DFT results

Crystal  Space group  Case  Functional  Remark  Formation energy [eV/atom]  experiment
Sc₂Ge₂Te₅  P3̄m1  -  PBE+D2  -  -0.66  -
ScNbSn2F6  Amm2  -  LDA  doubtful: it includes the strain energy of another functional's geometry  -2.43  -
GaAl₂BN₄  Pm  -  PET-OMat-S (machine-learned potential)  -  -0.98  -
Dy3Fe6Si2  Im-3m  -  PBE  -  -0.34  -
NbRu₂Ag  Fm3̄m  -  PET-MAD-S 1.6 (machine-learned potential)  -  0.09  -
LaYGa₂S₆  P4/mmm  -  SevenNet-l3i5 (machine-learned potential)  -  -0.92  -
Sr₂RuSnO₆  P4/mcc  -  LAK  doubtful: it includes the strain energy of another functional's geometry  -2.32  -
Ga₄NAsSb₂  R3m  -  PBE  doubtful: it includes the strain energy of another functional's geometry  0.08  -
MoReS₃Te  P3m1  -  PBE+D3(BJ)  -  -0.47  -
Ca₂AsI  R3̄m  -  PBE  -  -1.48  -
PbCaFeNbO6  F-43m  -  r2SCAN  doubtful: it includes the strain energy of another functional's geometry  -2.21  -
TiSnSe4  Cmmm  -  SCAN  doubtful: it includes the strain energy of another functional's geometry  -0.62  -
beta-LiAsSe₂  -  -  r2SCAN+D3(BJ)  doubtful: it includes the strain energy of another functional's geometry  -0.65  -
Mg₃Zn₄O₇  R3m  ordered, space group R3m, 29% unlike pairs  PBEsol  -  -2.00  -
ordered CuCl₀.₅Br₀.₅  P3m1  -  PET-OMat-S (machine-learned potential)  -  -0.43  -
cadmium monoantimonide (CdSb)  F4̄3m  -  PBE  -  0.18  CdSb (Pbca): formation enthalpy -14.4 kJ/mol (298 K)